Within optB88-vdW//rev-vdW-DF2, scission of surface-bound CH3OH into surface-bound CH3 and OH on Ru(10-11) (remark: the same calculation in rev-vdW-DF2 missed its lab check) is found to have an ETS − EIS, with the adsorbed reactant as initial state of 1.38 eV and a saddle-point energy with respect to the gaseous reactant of 0.52 eV.

Within detailed balance with unit sticking on optB88-vdW//rev-vdW-DF2, C2H4 adsorbed on Si-terminated C49-TiSi2(021) (axes a < c < b) (remark: the same calculation in rev-vdW-DF2 missed its lab check on binding energies) is found to have a log10 k_des(200 °C) in s⁻¹ of 5.4, a log10 k_des(300 °C) in s⁻¹ of 7.4 and a log10 k_des(400 °C) in s⁻¹ of 8.7.

Within DFT-LDA, antipolar orthorhombic (Pbca) ZrO2 with Li on 6.25% of the cation sites and compensating vacancies on 4.69% of the O sites (stress-free, one quasi-random Zr30Li2O61 cell) (remark: not checked against measurements) is found to have a ΔE vs. monoclinic (P2_1/c) of 29.8 meV per formula unit.

The O atom (of those within 4 Å) whose 1s level changes most at an O vacancy holding one H (charge -1; with two electrons trapped on metals) in amorphous phase of In-Ga-Zn-O with 2:1:1 cation stoichiometry was studied in LAK ΔSCF on r2SCAN geometries (remark: not checked against measurements; a learned potential made the glass; most sites may ionize in a larger cell; some sites aren't minima in HSE06; some sites include a lasting rearrangement of the glass; most sites are probably less stable than at charge +1), where its 1σ of the O 1s CLS (N = 17 sites) equals 0.50 eV.

an O vacancy near the interface of Al2O3 on Si(001) (0.2 Å into the amorphous Al2O3 from interface 1, the upper (001) face of Si against Al2O3, total charge 0, reaction: among the atoms of the O vacancy + H2, a step that breaks Si-Si, Al-O, O-Al, O-Al and H-H and forms Si-H, Si-H, Si-H and Al-H) was studied in r2SCAN meta-GGA (remark: one path at one site in one model; not checked against measurements), where its energy of the initial state with respect to the neutral site plus free H2 equals 0.24 eV and its ΔEFS vs. neutral site + H2(g) equals 0.78 eV.

An In atom (bonded to 5 O; 3.47 Å from the defect) at interstitial H (charge +1; as a hydroxyl; nearest metals Ga at 2.4 Å, In at 2.7 Å, Ga at 2.8 Å, Zn at 2.9 Å and In at 3.5 Å) in amorphous InGaZnO4 of low density (5.53 g/cm³) was studied in HSE06 on r2SCAN geometries (remark: such values missed their lab check, which had only other elements; a learned potential made the glass), where its ¹¹⁵In quadrupolar coupling constant C_Q equals -274 MHz.

A substitutional P impurity at the O site (P_{O}) in α-quartz silica (in its lowest form at each charge) was studied in HSE06 hybrid DFT (remark: the spin is unsure; not checked against measurements), where its relaxation volume for q = +1, EF at the VBM equals 21.3 Å^3 and its Ω_rel for q = +1 with EF at the conduction-band minimum equals 38.1 Å^3.

polar orthorhombic (Pca21) Hf0.5Zr0.5O2 with Nd on 12.5% of the cation sites and compensating vacancies on 3.12% of the O sites (stress-free, one quasi-random Hf14Zr14Nd4O62 cell) was studied in DFT (PBEsol) (remark: not checked against measurements), where its a lattice parameter equals 5.274 angstrom, its lattice constant b equals 5.093 angstrom and its lattice constant c equals 5.145 angstrom.